Relaxed structures from a DFT study of HCO adsorbed on Rh(211) precovered with 2.8 CH2CHCH2 per nm²

They can include metastable forms and reference structures, such as a clean host or a free molecule. Learned potentials proposed many of the starting structures, and made any amorphous part.

A slab (C10H16ORh72), relaxed in rev-vdW-DF2 with the first 36 atoms held:
99
Lattice="10.4379 0 0 -2.0876 10.227 0 0 0 25" pbc="T T F"
Rh 9.394 0.852 6
Rh 7.307 2.557 6
Rh 5.219 4.261 6
Rh 3.131 5.966 6
Rh 1.044 7.67 6
Rh -1.044 9.375 6
Rh 3.479 0 6.778
Rh 1.392 1.704 6.778
Rh -0.696 3.409 6.778
Rh 7.654 5.114 6.778
Rh 5.567 6.818 6.778
Rh 3.479 8.523 6.778
Rh 5.915 0.852 7.556
Rh 3.827 2.557 7.556
Rh 1.74 4.261 7.556
Rh -0.348 5.966 7.556
Rh 8.002 7.67 7.556
Rh 5.915 9.375 7.556
Rh 0 0 8.334
Rh 8.35 1.704 8.334
Rh 6.263 3.409 8.334
Rh 4.175 5.114 8.334
Rh 2.088 6.818 8.334
Rh 0 8.523 8.334
Rh 2.436 0.852 9.112
Rh 0.348 2.557 9.112
Rh 8.698 4.261 9.112
Rh 6.611 5.966 9.112
Rh 4.523 7.67 9.112
Rh 2.436 9.375 9.112
Rh 6.959 0 9.89
Rh 4.871 1.704 9.89
Rh 2.783 3.409 9.89
Rh 0.696 5.114 9.89
Rh -1.392 6.818 9.89
Rh 6.959 8.523 9.89
Rh 9.386 0.842 10.649
Rh 7.301 2.551 10.638
Rh 5.204 4.253 10.647
Rh -1.06 9.361 10.645
Rh 3.116 5.954 10.656
Rh 1.033 7.653 10.665
Rh 1.381 1.694 11.397
Rh 9.726 3.402 11.4
Rh 7.636 5.099 11.407
Rh 5.532 6.817 11.429
Rh 3.461 8.513 11.405
Rh 1.378 10.202 11.401
Rh 5.933 0.852 12.183
Rh 3.841 2.565 12.205
Rh 1.736 4.29 12.199
Rh -0.332 5.962 12.231
Rh 8.002 7.679 12.187
Rh 5.905 9.363 12.238
Rh 0.009 0.009 13.019
Rh 8.363 1.709 12.992
Rh 6.253 3.397 13.018
Rh 4.18 5.099 13.011
Rh -0.035 8.53 13.003
Rh 2.067 6.816 13.141
Rh 2.427 0.844 13.7
Rh 0.334 2.523 13.678
Rh 8.657 4.243 13.694
Rh 6.602 5.939 13.691
Rh 4.542 7.656 13.763
Rh 2.402 9.372 13.771
Rh 2.717 3.366 14.45
Rh 7.007 0.077 14.48
Rh 4.816 1.659 14.458
Rh 0.611 4.989 14.531
Rh 8.979 6.779 14.451
Rh 6.951 8.483 14.49
C 2.339 7.705 15.009
O 3.485 7.439 15.556
H 1.465 7.71 15.69
H 8.075 2.112 15.93
C 7.713 1.112 16.199
C 5.385 2.056 16.423
H 5.806 3.071 16.417
C -1.382 7.541 16.399
C 6.334 0.971 16.514
C 2.671 3.925 16.461
C 0.181 4.334 16.539
C 7.952 8.492 16.451
H 0.007 3.252 16.561
C 1.517 4.806 16.553
H -0.391 7.982 16.57
C 6.6 8.078 16.564
H 8.206 9.552 16.57
H 8.449 0.486 16.705
H 3.634 4.394 16.7
H 6.382 7.014 16.702
H 1.707 5.848 16.829
H 2.536 2.938 16.931
H 5.999 0.055 17.015
H 4.485 1.953 17.037
H -0.615 4.932 16.981
H 8.888 6.63 16.992
H 5.836 8.745 16.964

A slab (C10H16ORh72), relaxed in rev-vdW-DF2 with the first 36 atoms held:
99
Lattice="10.4379 0 0 -2.0876 10.227 0 0 0 25" pbc="T T F"
Rh 9.394 0.852 6
Rh 7.307 2.557 6
Rh 5.219 4.261 6
Rh 3.131 5.966 6
Rh 1.044 7.67 6
Rh -1.044 9.375 6
Rh 3.479 0 6.778
Rh 1.392 1.704 6.778
Rh -0.696 3.409 6.778
Rh 7.654 5.114 6.778
Rh 5.567 6.818 6.778
Rh 3.479 8.523 6.778
Rh 5.915 0.852 7.556
Rh 3.827 2.557 7.556
Rh 1.74 4.261 7.556
Rh -0.348 5.966 7.556
Rh 8.002 7.67 7.556
Rh 5.915 9.375 7.556
Rh 0 0 8.334
Rh 8.35 1.704 8.334
Rh 6.263 3.409 8.334
Rh 4.175 5.114 8.334
Rh 2.088 6.818 8.334
Rh 0 8.523 8.334
Rh 2.436 0.852 9.112
Rh 0.348 2.557 9.112
Rh 8.698 4.261 9.112
Rh 6.611 5.966 9.112
Rh 4.523 7.67 9.112
Rh 2.436 9.375 9.112
Rh 6.959 0 9.89
Rh 4.871 1.704 9.89
Rh 2.783 3.409 9.89
Rh 0.696 5.114 9.89
Rh -1.392 6.818 9.89
Rh 6.959 8.523 9.89
Rh 9.387 0.849 10.637
Rh 7.297 2.547 10.647
Rh -1.05 9.361 10.645
Rh 5.203 4.243 10.654
Rh 3.115 5.955 10.662
Rh 1.034 7.651 10.661
Rh 1.38 1.688 11.404
Rh 9.726 3.4 11.402
Rh 7.638 5.099 11.401
Rh 5.543 6.798 11.4
Rh 3.473 8.506 11.402
Rh 1.387 10.202 11.424
Rh 5.896 0.852 12.188
Rh 3.834 2.553 12.221
Rh 1.738 4.28 12.208
Rh -0.334 5.97 12.243
Rh 8.014 7.671 12.186
Rh 5.928 9.386 12.198
Rh 8.345 1.704 13.013
Rh 6.26 3.414 13.019
Rh 4.177 5.083 13.014
Rh -0.007 8.535 12.994
Rh 8.334 10.223 13.013
Rh 2.098 6.803 13.159
Rh 2.405 0.85 13.695
Rh 0.318 2.517 13.676
Rh 8.644 4.247 13.69
Rh 6.592 5.956 13.697
Rh 2.399 9.411 13.75
Rh 4.532 7.66 13.771
Rh 6.949 0.032 14.439
Rh 4.856 1.713 14.503
Rh 2.683 3.359 14.473
Rh 0.582 4.989 14.522
Rh 9.04 6.821 14.467
Rh 6.92 8.483 14.458
C 2.928 7.282 15.024
O 2.416 8.345 15.561
H 3.152 6.447 15.715
H -0.202 8.689 15.999
C -0.721 7.755 16.239
C 7.162 0.873 16.332
H 8.06 9.953 16.317
H 8.17 1.298 16.418
C 6.066 1.822 16.378
H 6.317 2.89 16.388
C 7.521 8.998 16.389
H -0.292 3.293 16.485
C 2.405 3.832 16.505
C -0.06 4.364 16.487
C 8.318 7.808 16.508
C 4.727 1.428 16.625
C 1.294 4.769 16.587
H 4.522 0.373 16.837
H -0.114 7.04 16.797
H 2.17 2.827 16.891
H 3.366 4.218 16.871
H -0.855 5 16.881
H 1.512 5.789 16.922
H 4.921 10.201 16.948
H 7.853 6.95 17.006
H 6.621 9.033 17.009
H 4.039 2.138 17.075

A slab (C10H16ORh72), relaxed in rev-vdW-DF2 with the first 36 atoms held:
99
Lattice="10.4379 0 0 -2.0876 10.227 0 0 0 25" pbc="T T F"
Rh 9.394 0.852 6
Rh 7.307 2.557 6
Rh 5.219 4.261 6
Rh 3.131 5.966 6
Rh 1.044 7.67 6
Rh -1.044 9.375 6
Rh 3.479 0 6.778
Rh 1.392 1.704 6.778
Rh -0.696 3.409 6.778
Rh 7.654 5.114 6.778
Rh 5.567 6.818 6.778
Rh 3.479 8.523 6.778
Rh 5.915 0.852 7.556
Rh 3.827 2.557 7.556
Rh 1.74 4.261 7.556
Rh -0.348 5.966 7.556
Rh 8.002 7.67 7.556
Rh 5.915 9.375 7.556
Rh 0 0 8.334
Rh 8.35 1.704 8.334
Rh 6.263 3.409 8.334
Rh 4.175 5.114 8.334
Rh 2.088 6.818 8.334
Rh 0 8.523 8.334
Rh 2.436 0.852 9.112
Rh 0.348 2.557 9.112
Rh 8.698 4.261 9.112
Rh 6.611 5.966 9.112
Rh 4.523 7.67 9.112
Rh 2.436 9.375 9.112
Rh 6.959 0 9.89
Rh 4.871 1.704 9.89
Rh 2.783 3.409 9.89
Rh 0.696 5.114 9.89
Rh -1.392 6.818 9.89
Rh 6.959 8.523 9.89
Rh 3.121 5.952 10.649
Rh 1.04 7.663 10.644
Rh -1.055 9.367 10.645
Rh 9.377 0.844 10.651
Rh 7.296 2.546 10.651
Rh 5.208 4.247 10.659
Rh 1.367 1.692 11.41
Rh 9.719 3.404 11.418
Rh 7.65 5.099 11.412
Rh 5.57 6.789 11.443
Rh 3.472 8.509 11.399
Rh 1.373 10.218 11.398
Rh 5.909 0.865 12.188
Rh 3.834 2.555 12.217
Rh 1.731 4.278 12.19
Rh -0.359 5.96 12.238
Rh 8.009 7.665 12.193
Rh 5.928 9.384 12.211
Rh 10.426 0.003 13.019
Rh 8.344 1.699 13.02
Rh 6.244 3.398 12.986
Rh 4.154 5.116 13.011
Rh 2.093 6.827 13.018
Rh 0.011 8.528 12.994
Rh 2.395 0.845 13.693
Rh 0.319 2.554 13.698
Rh 4.511 7.676 13.706
Rh 2.416 9.351 13.678
Rh 6.579 5.952 13.768
Rh 8.633 4.251 13.867
Rh 2.724 3.387 14.438
Rh 4.801 1.616 14.497
Rh 0.683 5.08 14.505
Rh -1.331 6.912 14.482
Rh 6.915 8.51 14.465
Rh 4.803 10.207 14.458
C 7.721 4.306 15.554
O 6.73 5.043 15.77
H -0.227 8.958 15.884
C -0.645 7.987 16.176
C 2.978 4.309 16.298
H 3.967 4.786 16.311
H 7.986 10.06 16.291
C 6.848 0.69 16.428
H 8.081 3.677 16.404
C 1.839 5.215 16.375
H 2.051 6.291 16.414
C 7.518 9.07 16.378
C 4.359 1.037 16.524
C 5.678 1.557 16.506
C 8.404 7.939 16.497
H 7.813 1.175 16.625
C 0.516 4.755 16.615
H 2.137 10.179 16.589
H 5.826 2.619 16.734
H 0.048 7.348 16.726
H 0.366 3.691 16.828
H 3.54 1.621 16.941
H 2.909 3.443 16.974
H 8.017 7.063 17.027
H 6.63 9.046 17.017
H 4.651 9.957 16.959
H -0.232 5.417 17.055

A slab (C10H16ORh72), relaxed in rev-vdW-DF2 with the first 36 atoms held:
99
Lattice="10.4379 0 0 -2.0876 10.227 0 0 0 25" pbc="T T F"
Rh 9.394 0.852 6
Rh 7.307 2.557 6
Rh 5.219 4.261 6
Rh 3.131 5.966 6
Rh 1.044 7.67 6
Rh -1.044 9.375 6
Rh 3.479 0 6.778
Rh 1.392 1.704 6.778
Rh -0.696 3.409 6.778
Rh 7.654 5.114 6.778
Rh 5.567 6.818 6.778
Rh 3.479 8.523 6.778
Rh 5.915 0.852 7.556
Rh 3.827 2.557 7.556
Rh 1.74 4.261 7.556
Rh -0.348 5.966 7.556
Rh 8.002 7.67 7.556
Rh 5.915 9.375 7.556
Rh 0 0 8.334
Rh 8.35 1.704 8.334
Rh 6.263 3.409 8.334
Rh 4.175 5.114 8.334
Rh 2.088 6.818 8.334
Rh 0 8.523 8.334
Rh 2.436 0.852 9.112
Rh 0.348 2.557 9.112
Rh 8.698 4.261 9.112
Rh 6.611 5.966 9.112
Rh 4.523 7.67 9.112
Rh 2.436 9.375 9.112
Rh 6.959 0 9.89
Rh 4.871 1.704 9.89
Rh 2.783 3.409 9.89
Rh 0.696 5.114 9.89
Rh -1.392 6.818 9.89
Rh 6.959 8.523 9.89
Rh 9.377 0.838 10.65
Rh 3.121 5.95 10.646
Rh 1.041 7.665 10.636
Rh -1.059 9.361 10.643
Rh 7.292 2.542 10.678
Rh 5.205 4.245 10.656
Rh 1.37 1.692 11.395
Rh 9.719 3.403 11.41
Rh 7.639 5.093 11.416
Rh 5.557 6.795 11.398
Rh 3.469 8.513 11.397
Rh 1.38 10.219 11.393
Rh 5.907 0.853 12.206
Rh 3.854 2.556 12.22
Rh 1.742 4.272 12.186
Rh -0.338 5.987 12.224
Rh 8.005 7.678 12.195
Rh 5.914 9.396 12.228
Rh 10.43 0.019 13.011
Rh 4.18 5.108 13.019
Rh 2.1 6.815 13.009
Rh 0.006 8.526 12.982
Rh 8.335 1.685 13.154
Rh 6.23 3.38 13.158
Rh 2.395 0.84 13.678
Rh 0.37 2.543 13.696
Rh 6.562 5.995 13.729
Rh 4.511 7.637 13.688
Rh 2.39 9.322 13.667
Rh 8.694 4.272 13.762
Rh 2.739 3.39 14.448
Rh 4.728 1.571 14.517
Rh 0.696 5.075 14.482
Rh -1.349 6.902 14.497
Rh 6.924 8.532 14.465
Rh 4.755 10.087 14.496
C 7.611 2.855 14.721
H 7.919 5.499 14.878
H -0.107 8.95 15.806
O 7.465 2.688 15.901
C -0.579 8.018 16.137
H 8.179 10.185 16.091
C 7.655 9.241 16.291
C 2.876 4.256 16.352
H 3.87 4.716 16.429
C 1.747 5.173 16.411
H 2.328 9.535 16.361
C 5.132 0.134 16.456
H 1.97 6.245 16.485
C 8.477 8.071 16.478
C 4.584 1.436 16.63
C 0.412 4.723 16.582
C 4.424 9.993 16.578
H 0.076 7.355 16.707
H 0.231 3.658 16.761
H 3.53 1.479 16.909
H 4.611 8.953 16.867
H 7.181 0.507 17.029
H 5.222 2.222 17.047
H 2.765 3.364 16.983
H -0.358 5.383 16.983
H 6.806 9.341 16.97
H 8.06 7.26 17.084
